First-principles data

Q: What does r2SCAN meta-GGA give for interstitial Ru in amorphous La2Hf2O7 (mean over cells' lowest sites) (remark: not checked against measurements; a learned potential made the glass)?
A: The E(4+/2+) - E_VBM is 1.40 eV, the E(2+/+) - E_VBM is 2.02 eV, the E(+/0) - E_VBM is 2.32 eV and the E(0/-) - E_VBM is 3.25 eV.

Q: What does HSE06 hybrid DFT give for oxygen-site chlorine paired with oxygen-site carbon in sapphire (aluminum(III) oxide) (charge 0, spin 1/2, about C1 symmetry, nucleus: Al with 5 O at 1.84 to 2.22 Å and 1 C at 1.97 Å, 1.97 Å from the atom with the most spin) (remark: the isotropic part lacks core polarization)?
A: The ²⁷Al principal hyperfine constant Aii (smallest in magnitude) is 24.9 MHz, the aluminum-27 A-tensor principal value ranked second by magnitude is 25.3 MHz and the largest-magnitude principal component of A(²⁷Al) is 38.5 MHz.

Q: What does DD-r2SCAN give for silicon-site hafnium paired with silicon-site hafnium in beta-trisilicon tetranitride (space group #176) (in its lowest form at each charge) (remark: not checked against measurements)?
A: The E(0/-) - E_VBM is 4.71 eV, the pressure coefficient of the (0/-1) charge transition level with respect to the valence band edge is 11 meV/GPa and the d(EC − ET)/dp, 0/-1 level is 3 meV/GPa.

Q: What does DD-RSH-CAM give for aluminum-site rhenium in ordered In0.5Al0.5P (space group #115)?
A: The minimum stable charge q_min is -1 e.

Task: estimate the rev-vdW-DF2//r2SCAN+rVV10 result for the etch step (*NH)(*O)Si(OH)2 + H2O(g) → (*O)Si(OH)3 + *NH2 (H2O breaking the Si-N back bond, with a neighbouring group of the surface as the proton's relay; once the site has reacted with 1 H2O) on amorphous Si2N2O terminated with 1.7 NH2, 3.4 OH and 3.4 NH groups per nm² (at the Si that starts bonded to O at 1.62, O at 1.63, O at 1.66 and N at 1.71 Å, whose 1.71 Å bond breaks, 1.18 nm² cell) (remark: not checked against measurements; its edge-sharing tetrahedra may be unusually reactive; one patch of a glass that a learned potential made; one site of one small amorphous model; the surface is metastable, as it has a lower form).
Answer: ΔE_rxn from isolated reactants to product 0.87 eV

Q: What does ωB97X-D3(BJ) give for the reactant adduct in the vapor-phase ligand-exchange step HfHF3 + BH3 → HfH2F2 + BH2F (singlet)?
A: The relative entropy at 298 K and 1 bar (vs. separated reactants) is -147.5 J/(mol K), the Hf–B bond length (additional bond between the reactants) is 2.30 Å, the Mayer bond index of the additional Hf–B bond joining the two reactants is 0.55, the Hf–H bond length (additional bond between the reactants) is 2.15 Å, the Mayer bond index of the additional Hf–H bond joining the two reactants is 0.27 and the H–B bond length (additional bond between the reactants) is 1.25 Å.

Q: What does harmonic transition-state theory on optB88-vdW//rev-vdW-DF2 give for RhF3* dissociation to RhF2* and F* on the Al/Rh-terminated RhAl(110) surface at a preadsorbed Cl coverage of 3.0 nm⁻² (1.01 nm² cell) (remark: the same calculation in rev-vdW-DF2 missed its lab check on clean surfaces' barriers; the saddle has no imaginary mode on a rigid slab; the saddle is mainly another motion than the bond's breaking; further bonds break past the saddle)?
A: The log10 k_fwd (s⁻¹) at 200 °C is 10.1, the log10 k_fwd (s⁻¹) at 300 °C is 10.8, the log10 k_fwd (s⁻¹) at 400 °C is 11.3 and the log10 of the reverse reaction rate per site in s⁻¹ at unit coverages and 300 °C is 7.2.

Task: estimate the HSE06 on r2SCAN geometries result for an O atom (bonded to 1 In and 2 Ga; 2.74 Å from the defect) at interstitial H (charge -1; as H on metal; nearest metals Zn at 1.7 Å, In at 1.8 Å, Ga at 2.8 Å, Ga at 2.9 Å and Ga at 3.4 Å) in amorphous In-Ga-Zn oxide (In:Ga:Zn = 1:4:1) (remark: such values missed their lab check; a learned potential made the glass; usually not the lowest form at this charge).
Answer: ¹⁷O NMR quadrupolar coupling parameter C_Q 5.30 MHz

Q: What does r2SCAN+rVV10 give for layered hexagonal (held flat) AlN with B on 16.7% of the cation sites and Lu on 16.7% of the cation sites (stress-free, one quasi-random Al32B8Lu8N48 cell)?
A: The volume per cation is 21.40 Å³ and the axial ratio is 1.420.

Q: What does optB88-vdW//rev-vdW-DF2 give for the reaction AlH(Cp)* → AlH* + (Cp)* on Al/Cu-terminated θ-CuAl2(101) (remark: this method puts whole depositions too far uphill)?
A: The reaction energy relative to isolated adsorbed species, without coadsorbate interactions is 0.28 eV.

Q: What does LAK on r2SCAN geometries give for a Zn atom (bonded to 4 O at 1.89 to 2.02 Å) in amorphous indium-zinc oxide (2:1 In:Zn) (defect-free, quenched sample 4) (remark: such values missed their lab check; a learned potential made the glass)?
A: The nuclear quadrupole coupling constant C_Q of ⁶⁷Zn is 21.8 MHz.

Q: What does r2SCAN+rVV10 give for the etch step (*GeH)(*Si)2SiH + H(g) → (*Si)2SiH2 + *GeH• (H• breaking the Si-Ge dimer bond, from the Si side) on Si0.5Ge0.5(100)-2×1 with one H saturating the dangling bond of each dimer atom (at a site with one Si that starts bonded to H at 1.49, Si at 2.35, Si at 2.36 and Ge at 2.46 Å, whose 2.46 Å bond breaks, 1.22 nm² cell) (remark: one random arrangement of the alloy)?
A: The d(Si–H) of the new bond in the product is 1.49 Å.

Task: estimate the PBEsol ΔSCF on r2SCAN geometries result for Ga on In's site next to Si on In's site in bixbyite In2O3 (space group Ia-3) (charge +1, on the In site with 6 O at 2.13 to 2.23 Å, atom: Ga with 5 O at 1.91 to 2.18 Å, part of the defect) (remark: such values missed their lab check, which had only other elements).
Answer: Ga 2p BE shift referenced to the gallium-on-indium defect with charge 0 0.27 eV

Q: What does r2SCAN on HSE06 geometries give for gallium-site rhenium in wurtzite gallium mononitride (space group #186) (charge +3, spin 1/2, about Cs symmetry, nucleus: Ga with 4 N at 1.91 to 2.09 Å, 3.29 Å from the atom with the most spin)?
A: The ⁶⁹Ga nuclear quadrupole coupling eQV_zz/h is 47.4 MHz and the Voronoi spin population of the atom is 0.002 electrons.

Task: estimate the optB88-vdW//rev-vdW-DF2 result for Al–Cl bond cleavage in Al(N(CH3)2)Cl2* yielding Al(N(CH3)2)Cl* and Cl* on the Al/Ru termination of RuAl(110) (remark: the same calculation in rev-vdW-DF2 missed its lab check).
Answer: activation energy from the adsorbed reactant 0.13 eV and Ea,app (from the gas-phase reactant) -2.48 eV

Q: What does BEEF-vdW on rev-vdW-DF2 geometries give for an ordered monolayer of the phosphonic acid C10H6F17O3P (R-PO(OH)2 → RPO3H* + ½ H2, R = 1H,1H,2H,2H-perfluorodecyl) on bare Ir(111) surface (2.62 molecules per nm², 1 per cell) (remark: this kind of calculation missed its lab check; such changes were mostly too negative)?
A: The overlayer-induced change in work function ΔW is -1.21 eV.